{"formula": "ZrO2 in the monoclinic P21/c phase, anion-codoped with N (3.12% of anion sites) and Cl (3.12% of anion sites)", "case": "relaxed lattice, Zr32O60N2Cl2 simulation cell", "xc": "DFT-LDA", "remark": "not checked against measurements", "calculated band gap (counting any defect levels) [eV]": 3.4}
{"formula": "(0001) surface of β-Si3N4 bearing 6.0 NH2 and 6.0 NH per square nanometer", "case": "band of the Si-N stretch of NH2 bonded to Hf and Si (4 modes per cell) at the reacting site after the step N-H* + HfCl4 → N-HfCl3* + HCl, A_cell = 1.5 nm²", "xc": "r2SCAN+rVV10", "remark": "the product may have lower forms", "mean length of the stretching bonds [Å]": 1.758, "Cartesian force constant between the bond's two atoms (along the bond) [eV/Å²]": 16.5, "share of the named motion in the band [%]": 67}
{"formula": "monoclinic ZrO2", "sg": "P21/c", "case": "C on O's site, on the O site with 3 Zr neighbours at a mean 2.09 Å, net spin 1 μB at charge +5 and 0 μB at charge +4, in a metastable form at charge +5", "xc": "HSE06 + one-dimensional multiphonon theory", "remark": "it has rearranged away from the named sites; one charge is never the lowest (negative U); one vibration describes it poorly; the host also self-traps holes; the repulsion is overstated; such values missed their lab check badly, and real capture can be far faster", "direct multiphonon capture cross-section at 300 K (hole capture at charge +4) [cm²]": 2.4e-24, "direct multiphonon capture cross-section at 450 K (hole capture at charge +4) [cm²]": 1e-22, "direct multiphonon capture coefficient at 300 K (hole capture at charge +4) [cm³/s]": 1.5e-17}
{"formula": "diffusion of the pair of substitutional C and a vacancy on Si sites along the (011) twin boundary in MnP-type NiSi", "xc": "r²SCAN", "remark": "not checked against measurements", "segregation energy from the same defect in bulk NiSi (negative if bound) [eV]": -0.72}
{"formula": "monoclinic HfO2", "sg": "P21/c", "case": "La on Hf's site next to N on O's site, charge -1, spin 1/2, on the O site with 4 Hf at a mean 2.20 Å, about C1 symmetry, nucleus: Hf with 6 O at 2.05 to 2.24 Å and 1 N at 2.24 Å, 2.24 Å from the atom with the most spin", "xc": "r2SCAN on HSE06 geometries", "remark": "this charge is never the stable one", "net spin on the atom (in its Voronoi cell) [electrons]": -0.006}
{"formula": "InP(110) (clean surface)", "case": "Si atom (in Cl3Si; bonded to 3 Cl, and to P of the surface) of the adsorbed product of the step Si2Cl6 → SiCl3* + SiCl3* (SiCl3 = trichlorosilyl), surface concentration Γ = 0.68 nm⁻²", "xc": "PBEsol ΔSCF on r2SCAN+rVV10 geometries", "remark": "its lab check passed, but had no case like this; the product may have lower forms", "core-level Si 2p3/2 binding energy (from the vacuum level of the adsorbate-free surface, calibrated to one measured line) [eV]": 107.68}
{"formula": "bare Si0.5Ge0.5(100) slab with surface dimers buckled in a p(2 × 2) pattern", "case": "B atom (in BCl2; bonded to 2 Cl, and to Ge of the surface) of reacted BCl3 (split into BCl2 (on Ge) and Cl (on Si)), surface concentration Γ = 0.82 nm⁻²", "xc": "r2SCAN ΔSCF on r2SCAN+rVV10 geometries", "remark": "not checked against measurements; one random arrangement of the alloy; other products may be lower; less sure, as electrons probably drifted into a level that the hole pulls down", "core-level B 1s binding-energy shift (relative to B bonded to 3 Cl in gaseous BCl3) [eV]": -3.81, "final-state (screening) part of the B 1s shift (relative to B bonded to 3 Cl in gaseous BCl3) [eV]": -2.95}
{"formula": "SiH2Cl adsorbed on Si-terminated Mo3Si(110) precovered with 7.4 Br per nm²", "case": "lateral cell area: 1.35 nm²", "xc": "rev-vdW-DF2", "net Bader charge on the adsorbate [e]": 0.01, "work function change on adsorption [eV]": -0.09, "highest harmonic wavenumber of the adsorbate [cm-1]": 2262}
{"formula": "rutile SnO2", "case": "Rh_Sn, total spin moment of 1 μB in the 0 charge state and 0 μB in the -1 charge state", "xc": "r²SCAN", "remark": "such values missed their lab check", "relaxation energy (charge 0, from the geometry of charge -1) [eV]": 0.62, "Huang Rhys factor (charge 0, from the geometry of charge -1)": 9.6, "effective phonon energy (charge 0, along the 0/-1 configuration coordinate) [meV]": 55, "relaxation energy (charge -1, from the geometry of charge 0) [eV]": 0.62, "Huang Rhys factor (charge -1, from the geometry of charge 0)": 9.7, "effective phonon energy (charge -1, along the 0/-1 configuration coordinate) [meV]": 56}
{"formula": "2H-AlN", "case": "Zr_Al-Si_Al associate, charge +1, spin 1/2, about C1 symmetry, nucleus: Al with 4 N at 1.88 to 1.90 Å, 3.28 Å from the atom with the most spin", "xc": "DD-PBE0 on HSE06 geometries", "remark": "the isotropic part lacks core polarization", "isotropic ²⁷Al hyperfine coupling a [MHz]": 9.04, "axial ²⁷Al hyperfine coupling b (A∥ = a + 2b) [MHz]": 1.04}
{"formula": "Si–O cleavage reaction Si(OSiH3)(CH3)2–OSiH3 + 2 HF in water (cluster model of low-k OSG)", "case": "1 M pre-complexed etchant, +3 explicit H2O, direct reaction, no adduct formed", "xc": "LC-ωPBE-D3(BJ)/SMD//B3LYP-D4", "remark": "this method missed its lab check", "Gibbs energy barrier at 25 °C (largest rise from the reactants or any minimum reached first) [kJ/mol]": 80.9, "log10 of the Eyring rate per bond in s⁻¹ (25 °C, 1 mol/L of preassociated etchant)": -1.4}
{"formula": "SiCl2(ads) → SiCl(ads) + Cl(ads) on CoSi2(111) (Si termination, O precoverage 10.8 nm⁻²)", "case": "lateral cell area: 1.12 nm²", "xc": "optB88-vdW//rev-vdW-DF2", "remark": "the same calculation in rev-vdW-DF2 missed its lab check on clean surfaces' barriers; the surface itself rearranges; the layer rearranges into a lower form than its reference; an adsorbed state may be short-lived; the layer has a lower arrangement that the search missed; may include a further rebuilding of the surface; only an estimate, as no saddle converged", "reverse activation barrier from the separately adsorbed products [eV]": 1.12}
{"formula": "non-crystalline InGaZnO4 formed by cooling at 270 kelvin per picosecond", "case": "In atom (bonded to 6 O; 3.12 Å from the defect) at an O vacancy with one H 2.7 Å away (charge -1; as H on metal; the missing O was bonded to 1 In, 1 Ga and 1 Zn; the metals nearest to the vacant site are In at 1.3 Å, Ga at 1.6 Å, Zn at 2.7 Å, In at 3.1 Å and Ga at 3.4 Å)", "xc": "LAK on r2SCAN geometries", "remark": "such values missed their lab check, which had only other elements; a learned potential made the glass; metals trap two of the electrons, and in HSE06 such forms are almost never as stable as charge +1", "quadrupole coupling C_Q of ¹¹⁵In [MHz]": 184}
{"formula": "clean InSb (110) facet", "case": "reaction Sb(CH3)3(g) → Sb(CH3)2* + CH3* (dissociative adsorption; Sb(CH3)2 goes to the Sb atom and CH3 to the In atom) at two bonded surface atoms (bare In and bare Sb), lateral cell area of 1.80 nm²", "xc": "HSE06-D3(BJ)//r2SCAN+rVV10", "remark": "r2SCAN+rVV10 missed its lab check on barriers", "activation barrier (from the adsorbed state) [eV]": 1.92, "transition-state energy (relative to the separated reactants) [eV]": 0.68, "reverse barrier [eV]": 1.86}
{"formula": "rearranged form of bare β-Ga2O3(010)", "case": "recoil ejection of O from the surface, kick 50° from the outward normal at a random open azimuth to the O atom, which has 2 O-Ga bonds to the surface and is outermost, 1.37 nm² cell at 0 K, one trajectory after a recoil of 9.368 eV", "xc": "r2SCAN molecular dynamics", "greatest force pulling the O back [eV/Å]": 2.04, "rise of the O at the greatest force [Å]": 1.20, "angle of its flight from the normal (as the O comes clear) [degrees]": 68, "kinetic energy of its lateral motion (as the O comes clear) [eV]": 1.71, "kinetic energy of the slab (as the O comes clear) [eV]": 0.69, "largest displacement in the slab (as the O comes clear) [Å]": 0.58}
{"formula": "amorphous indium gallium zinc oxide with an atomic ratio of In:Ga:Zn = 1:4:1", "case": "In atom (bonded to 5 O and 1 H; to 6 O without the defect; 2.04 Å from the defect) at an O vacancy holding two H (charge +2; as one H on metal and a hydroxyl; the missing O was bonded to 1 In, 1 Ga and 1 Zn; nearest metals Ga at 2.0 Å, In at 2.2 Å, Zn at 2.2 Å, Ga at 3.2 Å and Ga at 3.8 Å)", "xc": "r²SCAN", "remark": "not checked against measurements; a learned potential made the glass; without the cell's charged background, about 0.2 eV higher per unit of positive charge; with the core hole its sign may differ", "initial-state In 1s binding-energy shift (relative to its element's mean in the defect-free film) [eV]": 0.64, "initial-state In 1s binding-energy shift (relative to the same atom without the defect) [eV]": 0.63}